Relaxed structures from a DFT study of Mo(N(CH3)2)3 adsorbed on Mo(321) precovered with 13.2 O per nm²

They can include metastable forms and reference structures, such as a clean host or a free molecule. Learned potentials proposed many of the starting structures, and made any amorphous part.

A slab (C6H18Mo100N3O22), relaxed in rev-vdW-DF2 with the first 45 atoms held:
149
Lattice="13.6343 0 0 -5.9991 12.2436 0 0 0 27.5" pbc="T T F"
Mo 0 0 6
Mo 2.363 1.36 6
Mo 4.727 2.721 6
Mo 7.09 4.081 6
Mo 9.453 5.442 6
Mo -1.818 6.802 6
Mo 0.545 8.162 6
Mo 2.909 9.523 6
Mo 5.272 10.883 6
Mo 9.271 0.291 6.841
Mo 11.635 1.652 6.841
Mo 0.364 3.012 6.841
Mo 2.727 4.373 6.841
Mo 5.09 5.733 6.841
Mo 7.453 7.093 6.841
Mo -3.818 8.454 6.841
Mo -1.454 9.814 6.841
Mo 0.909 11.175 6.841
Mo 4.908 0.583 7.683
Mo 7.272 1.943 7.683
Mo 9.635 3.304 7.683
Mo -1.636 4.664 7.683
Mo 0.727 6.025 7.683
Mo 3.09 7.385 7.683
Mo 5.454 8.745 7.683
Mo 7.817 10.106 7.683
Mo -3.454 11.466 7.683
Mo 0.545 0.875 8.525
Mo 2.909 2.235 8.525
Mo 5.272 3.595 8.525
Mo 7.635 4.956 8.525
Mo 9.998 6.316 8.525
Mo -1.272 7.677 8.525
Mo 1.091 9.037 8.525
Mo 3.454 10.397 8.525
Mo 5.817 11.758 8.525
Mo 9.817 1.166 9.366
Mo 12.18 2.526 9.366
Mo 0.909 3.887 9.366
Mo 3.272 5.247 9.366
Mo 5.636 6.608 9.366
Mo 7.999 7.968 9.366
Mo -3.272 9.328 9.366
Mo -0.909 10.689 9.366
Mo 1.454 12.049 9.366
Mo 3.083 0.094 10.192
Mo 5.446 1.457 10.188
Mo 7.817 2.817 10.185
Mo 10.181 4.178 10.197
Mo -1.105 5.54 10.186
Mo 1.245 6.902 10.169
Mo 3.625 8.264 10.183
Mo 5.991 9.615 10.195
Mo -5.288 10.971 10.189
Mo 12.364 0.395 11.071
Mo 1.099 1.744 11.059
Mo 3.46 3.107 11.065
Mo 5.828 4.473 11.054
Mo 8.176 5.84 11.077
Mo -3.089 7.193 11.073
Mo -0.728 8.557 11.064
Mo 1.631 9.926 11.057
Mo 4.005 11.292 11.06
Mo 3.758 6.104 11.814
Mo 7.983 0.692 11.911
Mo 10.345 2.054 11.945
Mo -0.9 3.408 11.899
Mo 1.434 4.767 11.898
Mo 8.51 8.835 11.917
Mo -2.763 10.202 11.925
Mo -0.382 11.563 11.929
Mo 6.128 7.46 11.965
Mo 3.663 0.946 12.747
Mo 6.024 2.351 12.732
Mo 8.387 3.751 12.724
Mo 1.827 7.834 12.723
Mo 4.193 9.206 12.727
Mo -4.723 11.887 12.729
Mo 10.764 5.059 12.767
Mo -0.486 6.475 12.757
Mo 6.552 10.508 12.766
Mo 1.512 2.629 13.625
Mo 3.872 3.961 13.57
Mo -2.673 8.043 13.634
Mo -0.381 9.507 13.634
Mo 2.025 10.831 13.644
Mo 4.408 12.154 13.642
Mo 12.733 1.316 13.653
Mo 6.135 5.303 13.655
Mo 8.519 6.736 13.673
O 2.332 0.566 14.249
O 4.683 2.005 14.23
O 7.083 3.341 14.24
O 2.856 8.841 14.219
O 9.422 4.686 14.253
O -1.771 6.006 14.274
Mo 3.989 6.885 14.273
O 0.635 7.305 14.304
O 5.241 10.1 14.275
O 7.65 11.438 14.265
Mo -0.723 4.154 14.423
Mo 8.696 9.574 14.438
Mo 8.153 1.453 14.461
Mo 1.731 5.509 14.518
Mo 5.777 0.099 14.606
Mo 10.522 2.812 14.566
Mo 6.331 8.201 14.646
Mo -2.574 10.972 14.557
O 11.318 1.072 15.085
O 0.122 2.441 15.05
O 2.548 3.731 15.058
O 7.093 6.401 15.092
O 9.553 7.848 15.053
O -1.778 9.217 15.071
O 0.623 10.581 15.081
O 3.002 11.976 15.06
O 6.855 1.12 15.832
O 11.574 3.77 15.804
O 7.396 9.2 15.847
O -1.635 11.905 15.892
H 5.254 4.004 15.98
O 4.85 7.613 15.966
H 0.377 7.624 16.517
H 2.043 8.801 16.496
N 1.406 5.747 16.686
Mo 3.494 6.427 16.825
H -0.641 6.24 16.949
C 5.097 3.835 17.05
C 0.349 6.703 17.105
H 3.392 9.799 17.073
H 4.546 2.888 17.175
H 1.913 3.733 17.204
H 0.191 4.153 17.386
C 2.612 9.084 17.393
H 6.083 3.743 17.536
C 1.222 4.524 17.512
N 4.355 4.947 17.641
N 3.209 7.919 18.047
H 1.913 9.591 18.081
H 0.468 6.942 18.175
H 5.033 8.88 18.499
H 1.364 4.763 18.582
C 4.229 8.314 19.009
C 4.263 4.823 19.097
H 3.833 3.839 19.348
H 3.61 5.596 19.524
H 4.676 7.446 19.506
H 5.264 4.894 19.554
H 3.78 8.966 19.779

A slab (C6H18Mo100N3O22), relaxed in rev-vdW-DF2 with the first 45 atoms held:
149
Lattice="13.6343 0 0 -5.9991 12.2436 0 0 0 27.5" pbc="T T F"
Mo 0 0 6
Mo 2.363 1.36 6
Mo 4.727 2.721 6
Mo 7.09 4.081 6
Mo 9.453 5.442 6
Mo -1.818 6.802 6
Mo 0.545 8.162 6
Mo 2.909 9.523 6
Mo 5.272 10.883 6
Mo 9.271 0.291 6.841
Mo 11.635 1.652 6.841
Mo 0.364 3.012 6.841
Mo 2.727 4.373 6.841
Mo 5.09 5.733 6.841
Mo 7.453 7.093 6.841
Mo -3.818 8.454 6.841
Mo -1.454 9.814 6.841
Mo 0.909 11.175 6.841
Mo 4.908 0.583 7.683
Mo 7.272 1.943 7.683
Mo 9.635 3.304 7.683
Mo -1.636 4.664 7.683
Mo 0.727 6.025 7.683
Mo 3.09 7.385 7.683
Mo 5.454 8.745 7.683
Mo 7.817 10.106 7.683
Mo -3.454 11.466 7.683
Mo 0.545 0.875 8.525
Mo 2.909 2.235 8.525
Mo 5.272 3.595 8.525
Mo 7.635 4.956 8.525
Mo 9.998 6.316 8.525
Mo -1.272 7.677 8.525
Mo 1.091 9.037 8.525
Mo 3.454 10.397 8.525
Mo 5.817 11.758 8.525
Mo 9.817 1.166 9.366
Mo 12.18 2.526 9.366
Mo 0.909 3.887 9.366
Mo 3.272 5.247 9.366
Mo 5.636 6.608 9.366
Mo 7.999 7.968 9.366
Mo -3.272 9.328 9.366
Mo -0.909 10.689 9.366
Mo 1.454 12.049 9.366
Mo 3.083 0.094 10.192
Mo 5.446 1.457 10.188
Mo 7.817 2.817 10.185
Mo 10.18 4.178 10.197
Mo -1.105 5.54 10.186
Mo 1.245 6.902 10.169
Mo 3.625 8.264 10.184
Mo 5.991 9.614 10.195
Mo -5.288 10.971 10.189
Mo 12.364 0.395 11.071
Mo 1.098 1.744 11.059
Mo 3.46 3.107 11.065
Mo 5.828 4.473 11.054
Mo 8.175 5.84 11.077
Mo -3.089 7.193 11.073
Mo -0.729 8.557 11.064
Mo 1.631 9.926 11.057
Mo 4.005 11.292 11.06
Mo 3.758 6.105 11.815
Mo 7.983 0.693 11.911
Mo 10.345 2.055 11.946
Mo -0.9 3.408 11.899
Mo 1.434 4.767 11.898
Mo 8.51 8.835 11.917
Mo -2.764 10.202 11.925
Mo -0.382 11.563 11.928
Mo 6.127 7.46 11.966
Mo 3.662 0.946 12.747
Mo 6.022 2.351 12.732
Mo 8.386 3.75 12.724
Mo 1.826 7.833 12.722
Mo 4.191 9.206 12.727
Mo -4.725 11.886 12.73
Mo 10.763 5.058 12.767
Mo -0.488 6.474 12.756
Mo 6.55 10.508 12.766
Mo 1.51 2.628 13.624
Mo 3.871 3.96 13.57
Mo -2.675 8.043 13.634
Mo -0.383 9.508 13.633
Mo 2.023 10.831 13.644
Mo 4.406 12.153 13.642
Mo 12.731 1.315 13.653
Mo 6.133 5.303 13.656
Mo 8.518 6.736 13.673
O 2.33 0.566 14.249
O 4.681 2.005 14.23
O 7.081 3.341 14.24
O 2.854 8.841 14.219
O 9.421 4.685 14.253
O -1.772 6.005 14.274
Mo 3.985 6.885 14.275
O 0.634 7.303 14.304
O 5.239 10.1 14.276
O 7.647 11.439 14.265
Mo -0.725 4.153 14.423
Mo 8.693 9.574 14.439
Mo 8.15 1.453 14.461
Mo 1.728 5.506 14.518
Mo 5.774 0.099 14.607
Mo 10.52 2.811 14.566
Mo 6.328 8.201 14.648
Mo -2.577 10.971 14.558
O 11.316 1.071 15.085
O 0.12 2.439 15.05
O 2.546 3.729 15.058
O 7.091 6.401 15.093
O 9.552 7.848 15.053
O -1.78 9.217 15.071
O 0.621 10.581 15.08
O 3 11.976 15.06
O 6.853 1.119 15.832
O 11.572 3.769 15.805
O 7.394 9.199 15.848
O -1.637 11.905 15.892
H 5.262 4.017 15.987
O 4.846 7.612 15.968
H 0.376 7.623 16.517
H 2.047 8.807 16.48
N 1.401 5.744 16.686
Mo 3.485 6.431 16.828
H -0.646 6.24 16.945
C 5.093 3.842 17.055
C 0.345 6.701 17.103
H 3.388 9.804 17.077
H 4.54 2.893 17.169
H 1.906 3.729 17.204
H 0.183 4.15 17.384
C 2.604 9.089 17.385
C 1.215 4.52 17.511
H 6.074 3.747 17.55
N 4.345 4.951 17.643
N 3.191 7.923 18.046
H 1.895 9.595 18.064
H 0.462 6.938 18.174
H 1.354 4.76 18.581
H 4.997 8.89 18.55
C 4.185 8.316 19.035
C 4.238 4.821 19.098
H 3.806 3.835 19.341
H 3.581 5.591 19.521
H 4.624 7.445 19.535
H 5.235 4.89 19.565
H 3.713 8.958 19.799

A slab (C6H18Mo100N3O22), relaxed in rev-vdW-DF2 with the first 45 atoms held:
149
Lattice="13.6343 0 0 -5.9991 12.2436 0 0 0 27.5" pbc="T T F"
Mo 0 0 6
Mo 2.363 1.36 6
Mo 4.727 2.721 6
Mo 7.09 4.081 6
Mo 9.453 5.442 6
Mo -1.818 6.802 6
Mo 0.545 8.162 6
Mo 2.909 9.523 6
Mo 5.272 10.883 6
Mo 9.271 0.291 6.841
Mo 11.635 1.652 6.841
Mo 0.364 3.012 6.841
Mo 2.727 4.373 6.841
Mo 5.09 5.733 6.841
Mo 7.453 7.093 6.841
Mo -3.818 8.454 6.841
Mo -1.454 9.814 6.841
Mo 0.909 11.175 6.841
Mo 4.908 0.583 7.683
Mo 7.272 1.943 7.683
Mo 9.635 3.304 7.683
Mo -1.636 4.664 7.683
Mo 0.727 6.025 7.683
Mo 3.09 7.385 7.683
Mo 5.454 8.745 7.683
Mo 7.817 10.106 7.683
Mo -3.454 11.466 7.683
Mo 0.545 0.875 8.525
Mo 2.909 2.235 8.525
Mo 5.272 3.595 8.525
Mo 7.635 4.956 8.525
Mo 9.998 6.316 8.525
Mo -1.272 7.677 8.525
Mo 1.091 9.037 8.525
Mo 3.454 10.397 8.525
Mo 5.817 11.758 8.525
Mo 9.817 1.166 9.366
Mo 12.18 2.526 9.366
Mo 0.909 3.887 9.366
Mo 3.272 5.247 9.366
Mo 5.636 6.608 9.366
Mo 7.999 7.968 9.366
Mo -3.272 9.328 9.366
Mo -0.909 10.689 9.366
Mo 1.454 12.049 9.366
Mo 3.076 0.092 10.188
Mo 5.444 1.454 10.187
Mo 7.816 2.822 10.188
Mo 10.179 4.173 10.199
Mo -1.1 5.537 10.191
Mo 1.252 6.91 10.193
Mo 3.634 8.266 10.184
Mo 5.979 9.616 10.215
Mo -5.295 10.969 10.194
Mo 5.834 4.479 11.045
Mo 12.36 0.398 11.074
Mo 1.093 1.742 11.056
Mo 3.459 3.101 11.053
Mo 8.174 5.847 11.081
Mo -3.089 7.187 11.066
Mo -0.734 8.559 11.054
Mo 1.624 9.922 11.051
Mo 4.003 11.281 11.063
Mo 3.763 6.098 11.814
Mo 7.973 0.685 11.896
Mo -0.923 3.403 11.922
Mo 1.433 4.747 11.894
Mo 8.515 8.843 11.917
Mo -2.764 10.187 11.91
Mo -0.413 11.559 11.923
Mo 10.333 2.048 11.968
Mo 6.127 7.475 11.961
Mo 3.658 0.945 12.738
Mo 6.026 2.335 12.729
Mo 8.406 3.734 12.742
Mo -0.478 6.469 12.739
Mo 1.883 7.82 12.69
Mo -4.724 11.885 12.73
Mo 10.761 5.097 12.756
Mo 4.122 9.163 12.764
Mo 6.532 10.488 12.782
Mo 3.887 3.955 13.528
Mo 12.788 1.281 13.641
Mo 1.515 2.639 13.601
Mo 6.165 5.296 13.631
Mo -2.657 8.059 13.622
Mo -0.286 9.434 13.62
Mo 2.012 10.928 13.564
Mo 4.414 12.178 13.635
Mo 8.55 6.737 13.672
O 2.355 0.534 14.248
O 4.683 2.004 14.224
O 7.048 3.374 14.226
O 9.401 4.786 14.232
O -1.758 6.025 14.253
Mo 4.087 6.793 14.325
O 0.645 7.396 14.263
O 5.203 10.05 14.296
O 7.65 11.43 14.266
Mo -0.702 4.17 14.421
Mo 8.72 9.579 14.427
Mo 8.155 1.489 14.524
Mo 1.775 5.587 14.492
Mo -2.498 10.977 14.536
Mo 5.822 0.129 14.617
Mo 6.357 8.254 14.624
Mo 10.544 2.812 14.661
O 0.143 2.446 15.032
O 2.543 3.784 15.011
O -1.718 9.207 15.046
O 0.667 10.599 15.036
O 3.001 11.97 15.028
O 11.389 1.062 15.082
O 7.107 6.437 15.075
O 9.58 7.863 15.05
O 11.661 3.844 15.826
O 7.424 9.214 15.845
O 6.794 1.11 15.895
O 9.192 2.461 15.903
O 4.799 7.692 15.891
O -1.629 11.88 15.902
H 4.448 3.688 16.315
H 3.546 9.572 16.268
H -0.738 6.238 16.644
H 0.363 7.64 16.585
N 1.337 5.736 16.687
Mo 3.354 6.502 16.79
C 0.213 6.647 17.023
H 5.996 4.05 17.142
H 1.886 3.727 17.177
H 2.14 10.067 17.244
C 4.904 3.958 17.273
H 0.141 4.071 17.283
C 3.101 9.524 17.264
C 1.149 4.483 17.464
N 2.876 8.142 17.683
N 4.344 5.209 17.793
H 4.703 3.138 17.984
H 3.777 10.034 17.974
H 0.122 6.736 18.118
H 1.237 4.698 18.544
C 2.293 8.059 19.014
H 1.346 8.625 19.057
C 4.763 5.47 19.167
H 5.865 5.48 19.221
H 2.085 7.016 19.295
H 4.392 6.44 19.521
H 4.39 4.674 19.834
H 2.983 8.495 19.759

A slab (C6H18Mo100N3O22), relaxed in rev-vdW-DF2 with the first 45 atoms held:
149
Lattice="13.6343 0 0 -5.9991 12.2436 0 0 0 27.5" pbc="T T F"
Mo 0 0 6
Mo 2.363 1.36 6
Mo 4.727 2.721 6
Mo 7.09 4.081 6
Mo 9.453 5.442 6
Mo -1.818 6.802 6
Mo 0.545 8.162 6
Mo 2.909 9.523 6
Mo 5.272 10.883 6
Mo 9.271 0.291 6.841
Mo 11.635 1.652 6.841
Mo 0.364 3.012 6.841
Mo 2.727 4.373 6.841
Mo 5.09 5.733 6.841
Mo 7.453 7.093 6.841
Mo -3.818 8.454 6.841
Mo -1.454 9.814 6.841
Mo 0.909 11.175 6.841
Mo 4.908 0.583 7.683
Mo 7.272 1.943 7.683
Mo 9.635 3.304 7.683
Mo -1.636 4.664 7.683
Mo 0.727 6.025 7.683
Mo 3.09 7.385 7.683
Mo 5.454 8.745 7.683
Mo 7.817 10.106 7.683
Mo -3.454 11.466 7.683
Mo 0.545 0.875 8.525
Mo 2.909 2.235 8.525
Mo 5.272 3.595 8.525
Mo 7.635 4.956 8.525
Mo 9.998 6.316 8.525
Mo -1.272 7.677 8.525
Mo 1.091 9.037 8.525
Mo 3.454 10.397 8.525
Mo 5.817 11.758 8.525
Mo 9.817 1.166 9.366
Mo 12.18 2.526 9.366
Mo 0.909 3.887 9.366
Mo 3.272 5.247 9.366
Mo 5.636 6.608 9.366
Mo 7.999 7.968 9.366
Mo -3.272 9.328 9.366
Mo -0.909 10.689 9.366
Mo 1.454 12.049 9.366
Mo 3.095 0.1 10.191
Mo 5.452 1.467 10.2
Mo 7.804 2.824 10.191
Mo 10.158 4.175 10.217
Mo -1.119 5.527 10.198
Mo 1.249 6.888 10.189
Mo 3.622 8.254 10.189
Mo 5.991 9.624 10.184
Mo -5.271 10.981 10.183
Mo 4.006 11.271 11.043
Mo 12.367 0.4 11.059
Mo 1.105 1.754 11.052
Mo 3.464 3.115 11.07
Mo 5.82 4.479 11.067
Mo 8.18 5.836 11.062
Mo -3.089 7.19 11.058
Mo -0.726 8.55 11.056
Mo 1.645 9.9 11.051
Mo 7.986 0.672 11.887
Mo 10.322 2.037 11.891
Mo -0.945 3.39 11.909
Mo 1.406 4.75 11.928
Mo 3.764 6.121 11.915
Mo 6.148 7.499 11.908
Mo 8.524 8.858 11.907
Mo -2.733 10.208 11.932
Mo -0.35 11.558 11.881
Mo -0.56 6.449 12.746
Mo 4.193 9.152 12.737
Mo 6.573 10.526 12.729
Mo -4.698 11.905 12.719
Mo 3.69 0.981 12.76
Mo 6.064 2.409 12.78
Mo 8.376 3.755 12.828
Mo 10.688 5.071 12.826
Mo 1.82 7.765 12.751
Mo 12.775 1.241 13.639
Mo 1.522 2.595 13.636
Mo 3.847 4.031 13.624
Mo 6.19 5.492 13.567
Mo 8.579 6.814 13.58
Mo -2.686 8.105 13.605
Mo -0.362 9.467 13.639
Mo 2.051 10.722 13.62
Mo 4.43 12.101 13.626
O 2.87 8.754 14.247
O 5.236 10.162 14.234
O 7.647 11.494 14.247
O 2.356 0.587 14.253
O 4.8 1.886 14.276
Mo -0.677 4.108 14.322
O -1.745 5.858 14.322
O 0.507 7.359 14.253
Mo 5.818 0.031 14.42
Mo 8.23 1.298 14.367
Mo 10.531 2.687 14.518
O 7.274 3.134 14.524
O 9.472 4.49 14.475
Mo 8.703 9.643 14.481
Mo 1.65 5.526 14.556
Mo 3.967 6.92 14.564
Mo 6.316 8.309 14.586
Mo -2.57 10.969 14.565
O 4.838 5.161 15.023
O 7.188 6.551 14.999
O 9.563 7.908 15.031
O 11.389 0.968 15.081
O 0.089 2.431 15.061
O 2.442 3.763 15.062
O -1.773 9.219 15.068
O 0.657 10.553 15.052
O 3.027 11.853 15.059
O 7.43 9.292 15.845
O -1.518 11.899 15.814
O 2.543 6.433 15.892
O 4.986 7.873 15.891
Mo 8.44 3.281 16.299
H 10.9 5.338 16.397
H 7.171 0.416 16.655
N 10.509 3.263 16.688
H 9.18 6.317 16.851
H -1.345 4.373 16.982
C 11.189 4.514 17.056
N 7.703 4.833 17.226
H 5.734 5.59 17.226
H 10.538 1.229 17.344
H 12.102 2.068 17.423
H 7.609 6.948 17.371
H 5.847 3.838 17.533
C 8.325 6.125 17.505
C 11.016 2.187 17.571
C 7.539 0.672 17.66
N 7.916 2.079 17.726
C 6.326 4.807 17.726
H 8.395 0.008 17.877
H 10.97 4.788 18.105
H 6.734 0.46 18.385
H 10.831 2.462 18.623
H 8.668 6.134 18.558
H 6.32 5.014 18.812
C 8.001 2.482 19.137
H 8.371 3.508 19.24
H 7.008 2.4 19.612
H 8.682 1.804 19.679
